Calculated properties

- BaAl4 [I4/mmm], at 2 GPa: r²SCAN atomic volume 22.8 Å³ per atom
- MgCdZnO$_3$ [Cm], +1% biaxial strain parallel to (001): r²SCAN strain energy E$_s$ 1.136 meV/atom, half-trace of the in-plane stress tensor (compression negative) 1.448 GPa
- Ga$_2$TeSe [P$\bar{6}$m2], pressure: 8 GPa: MACE-MPA-0+D3(BJ) (machine-learned potential) atomic volume 23.0 Å³ per atom
- CuFeSe$_2$O$_8$ [C2/m]: PBE+U formation enthalpy -1.16 eV per atom
- VTaO$_2$Se$_2$ [Cmmm]: HSE06 maximum atom-resolved spin moment 1.992 Bohr magnetons
- Mn$_3$Fe$_3$GaSi [R3m]: PBE (remark: doubtful) atomic volume 11.6 Å³ per atom
- Bi$_2$O$_2$S (bismuth oxysulfide) [I4/mmm], lattice fixed to that of Bi$_2$O$_2$Se: PET-MAD-S 1.6 (machine-learned potential) lowest optical phonon frequency at Γ (imaginary shown as negative) -75.55 cm-1
- ZrPdS$_4$ [P2/m], -1.2% biaxial strain parallel to (100): B3LYP calculated E$_g$ 1.10 eV
- In$_2$Ga$_2$SiO$_8$ [C2/m]: PBEsol formation enthalpy -1.98 eV per atom
- Tl$_2$Y$_2$S$_3$O [Pm], +2% biaxial strain parallel to (001): PBE directionally averaged hole effective mass (harmonic mean) 0.461 m_e, strain energy E$_s$ 6.329 meV/atom, half-trace of the in-plane stress tensor (compression negative) 1.970 GPa
- In$_3$GaSe$_3$S [P3m1], -1.6% biaxial strain parallel to (0001): PBE+D3(BJ) lowest optical phonon frequency at Γ (imaginary shown as negative) 21.40 cm-1
- Sr$_3$ZnFe$_2$O$_6$ [P4/mmm]: PBE atomic volume 13.9 Å³ per atom
- Hg2Zn2STe3 [Pm]: PW91 (remark: doubtful: it includes the strain energy of another functional's geometry) formation enthalpy -0.29 eV per atom
- Pb$_4$S$_3$Se [R$\bar{3}$m], -1% biaxial strain parallel to (0001): PBEsol strain component in the direction normal to (0001) 1.089 %
- NiAs-type titanium arsenide [P6$_3$/mmc]: MACE-MPA-0 (machine-learned potential) atomic volume 18.1 Å³ per atom
- InAlP$_2$ [R3m], lattice fixed to that of GaAlP$_2$: PBE (remark: without LO-TO splitting) highest phonon wavenumber at q = 0 (without LO–TO splitting) 474 cm-1